First-principles data

an estimate of Ce³⁺'s light (r2SCAN+U ΔSCF and a learned potential's force constants) gives tetragonal LaZn2PN4 (I-42m, tetragonal) an estimated Stokes shift of Ce³⁺ of 0.13 eV and an estimated width of each of Ce³⁺'s two emission bands at 300 K of 150 meV.
r2SCAN gives a neutral Si vacancy in Bi2Si3O9 (P63/m) a change of the net moment by a vacancy of 0.00 μB.
r2SCAN+rVV10 gives rhombohedral CoZrF6 (cobalt hexafluorozirconate) (R-3, rhombohedral) a net moment of 0.00 μB per atom.
r2SCAN predicts that rhombohedral Fe6AlGe (R-3m, rhombohedral) has a density of 7.51 g/cm³, an energy above competing phases of 50 meV/atom, a cohesive energy of 4.51 eV/atom and a states at Fermi level of 0.92 per eV per atom.
HSE06 gives tetragonal Cd2OSe (I-42d, tetragonal) a computed band gap of 0.84 eV.
the study of a defect (r2SCAN+rVV10, against HSE06's band edges) gives a carbon-on-sulfur substitution (C_{S}) in monoclinic HgCd2S3 (Cc, monoclinic) a defect's formation energy in mid-gap, under the growth that favours it of 5.19 eV.
derived from a search for surface states (r2SCAN) predicts that monoclinic Cu2ZnSiTe2Se2 (C2, monoclinic) (remark: may differ on a face or cut of like energy) has a share of the crystal's semilocal gap that the face keeps of 100 %.
Experiment gives ZnO (P63mc) a cohesive energy of 174 kcal/mol, or 3.77 eV per atom (four-coordinate structure). Experiment gives ZnO (hexagonal, P63mc) a density of 5.66 g/cm³. r2SCAN+rVV10 gives h-BN-type zinc oxide (P63/mmc, hexagonal) a density of 6.03 g/cm³ and a cohesive energy of 3.88 eV/atom.
r2SCAN+rVV10 predicts that InRe4C14O14I3 (C2/c) has an energy of formation of -0.70 eV per atom.
HSE06+D3 gives tetragonal Ag3SbSe4 (I-42m, tetragonal) a computed least direct gap of 0.64 eV, a computed band gap with spin-orbit coupling of 0.55 eV, a density of 5.98 g/cm³ and an energy above competing phases of 60 meV/atom.
r2SCAN0 gives trigonal Sr24Hf5TiO36 (P-3, trigonal) a computed band gap of 6.02 eV.
r2SCAN predicts that the (111) surface of α-ZrPt has a work function of 3.95 eV.
r2SCAN gives Pd4GeSb (Pnma) a bulk modulus of 140 GPa.
r2SCAN gives orthorhombic Y2Rh2Zn (Immm, orthorhombic) a bulk modulus of 113 GPa.
r2SCAN gives cubic MgAuZn2 (Fm-3m, cubic) a net moment of 0.00 μB per atom.
PBEsol gives orthorhombic Co2Si (dicobalt silicide) (Pnma, orthorhombic) (remark: the magnetic order is undecided) a largest atomic moment of 0.29 μB, a magnetisation of 0.16 T, a size of the spin polarisation at Fermi level of 25 % and a lead of parallel spins over the best other order of 3 meV per magnetic atom.
r2SCAN gives triclinic Cu31Ag9 (P1, triclinic) a density of 9.51 g/cm³, an energy above competing phases of 90 meV/atom, a cohesive energy of 3.57 eV/atom and a states at Fermi level of 0.27 per eV per atom.
r2SCAN gives tetragonal MoGeSi (P4/nmm, tetragonal) an energy of formation of -0.27 eV per atom.
r2SCAN gives a neutral Se vacancy in SbAsSe3 (P21/c) (Se-rich) a defect formation energy of 0.98 eV.
r2SCAN gives tetragonal Mn3Fe3Ga2 (P-4m2, tetragonal) a net moment of 0.92 μB per atom.
r2SCAN+rVV10 predicts that Ag2CuPSe4 (I-42m) has a volume of 23.0 Å³ per atom.
r2SCAN gives rhombohedral TiNb2C2 (R-3m, rhombohedral) a shear modulus of 141 GPa and a Young's modulus of 352 GPa.
a learned potential, on slabs that it relaxed and DFT didn't gives orthorhombic GdNiO3 (gadolinium nickelate) (Pnma, orthorhombic) (face: (1 0 1)) a mean surface energy of the equilibrium shape, from slabs that a learned potential relaxed and DFT didn't of 1.70 J/m², a share of the equilibrium shape on its main form of face, from slabs that a learned potential relaxed and DFT didn't of 54 %, a flatness of the equilibrium shape, from slabs that a learned potential relaxed and DFT didn't of 1.03, an elongation of the equilibrium shape, from slabs that a learned potential relaxed and DFT didn't of 1.03, a sphericity of the equilibrium shape, from slabs that a learned potential relaxed and DFT didn't of 0.94 and a share of the equilibrium shape on {101}, from slabs that a learned potential relaxed and DFT didn't of 0.00 %.
r2SCAN gives Cu2HgSiS4 (Pmn21) a bulk modulus of 79 GPa.
r2SCAN gives orthorhombic W2C (ditungsten carbide) (Pbcn, orthorhombic) a bulk modulus of 353 GPa.
r2SCAN gives trigonal LuHf20Ag3Sn12 (P-31m, trigonal) (non-spin-polarized) a density of 11.97 g/cm³, a cohesive energy of 5.33 eV/atom and a states at Fermi level of 0.689 per eV per atom.
G₀W₀@r2SCAN gives triclinic Zr3SnO8 (P1, triclinic) a computed band gap by G0W0 of 5.50 eV.
r2SCAN gives cubic Sc3NbO (Pm-3m, cubic) an energy of formation of -1.16 eV per atom.
r2SCAN predicts that rhombohedral Bi15Sc16RuS48 (R3, rhombohedral) has a shear modulus of 27 GPa and a Young's modulus of 71 GPa.
RPBE predicts that the (0001) surface of η-TiNi3 (P63/mmc, hexagonal) (remark: on the second side of (0001), next to Ni and Ti) has a barrier to splitting adsorbed N2 in RPBE of 1.45 eV, a barrier to splitting gaseous N2 in RPBE of 1.22 eV, an energy of N2's fragments side by side in RPBE of 0.92 eV and a transition-state energy for splitting N2 in RPBE of 1.218 eV.
r2SCAN+U gives rhombohedral CrVO3 (R3c, rhombohedral) a density of 5.05 g/cm³ and an energy above competing phases of 8 meV/atom.
r2SCAN gives monoclinic Hf2CuGe2 (C2/m, monoclinic) a density of 11.29 g/cm³, an energy above competing phases of 20 meV/atom, a cohesive energy of 5.50 eV/atom and a states at Fermi level of 0.37 per eV per atom.